Computed values

Within HISS, Ni$_6$SnTa (space group P4/mmm, no. 123) (on the lattice of TaPt6Sn) is found to have a density of states within about 0.2 eV of the Fermi level of 0.510 states/eV per atom.
Al$_2$Pd$_3$Zn (space group P4/mmm, no. 123) was studied in AM05, where its density of states within about 0.2 eV of the Fermi level equals 0.337 states/eV per atom.
CuPtTi (space group P6$_3$/mmc, no. 194) was studied in r2SCAN, where its density of states within about 0.2 eV of the Fermi level equals 0.714 states/eV per atom, its Drude plasma energy (mean over directions) equals 5.052 eV, its Drude plasma energy (in the basal plane) equals 4.151 eV, its Drude plasma energy (along c) equals 6.489 eV, its resistivity times mean free path, ρλ (mean over directions) equals 9.589 10⁻¹⁶ Ω m² and its resistivity times mean free path, ρλ (in the basal plane) equals 13.17 10⁻¹⁶ Ω m².
BNi$_2$ (space group I4/mcm, no. 140) (-2% biaxial strain in the (001) plane) was studied in v2-sregTM, where its density of states within about 0.2 eV of the Fermi level equals 0.557 states/eV per atom.
Within vdW-DF-cx, Co$_2$VZn (space group Fm$\bar{3}$m, no. 225) is found to have a density of states within about 0.2 eV of the Fermi level of 0.856 states/eV per atom, a mean Fermi velocity of 1.594 10⁵ m/s, a spin polarisation near the Fermi level of 57.86 % and a largest spin moment on one atom of 0.504 μB.
TiPt5P (space group P4/mmm) (on the lattice of ScPt5P) was studied in optB88-vdW, where its density of states within about 0.2 eV of the Fermi level equals 0.651 states/eV per atom.
Within PBEsol, Nb$_3$Ti (space group P4/nmm, no. 129) is found to have a density of states within about 0.2 eV of the Fermi level of 1.702 states/eV per atom.
Within rev-vdW-DF2, Mo8CrW (space group P-1) is found to have a density of states within about 0.2 eV of the Fermi level of 0.671 states/eV per atom.
Within r2SCAN+rVV10, VAu (space group P4/nmm) (on the lattice of TiAu) is found to have a density of states within about 0.2 eV of the Fermi level of 0.694 states/eV per atom, a mean Fermi velocity of 3.645 10⁵ m/s, a spin polarisation near the Fermi level of 22.29 % and a largest spin moment on one atom of 0.956 μB.
Within r2SCAN, AgPd$_5$ (space group P4/mmm, no. 123) is found to have a density of states within about 0.2 eV of the Fermi level of 1.545 states/eV per atom, a Drude plasma energy (mean over directions) of 5.604 eV, a Drude plasma energy (in the basal plane) of 5.913 eV, a Drude plasma energy (along c) of 4.926 eV, a resistivity times mean free path, ρλ (mean over directions) of 7.910 10⁻¹⁶ Ω m² and a resistivity times mean free path, ρλ (in the basal plane) of 6.537 10⁻¹⁶ Ω m².
Within TPSS, Ca2RhZn3 (space group R-3m) is found to have a density of states within about 0.2 eV of the Fermi level of 0.624 states/eV per atom.
Within LDA, ZrRhPdAu (space group Pmmm) (+0.8% uniaxial strain along [010]) is found to have a density of states within about 0.2 eV of the Fermi level of 0.209 states/eV per atom and a mean Fermi velocity of 3.492 10⁵ m/s.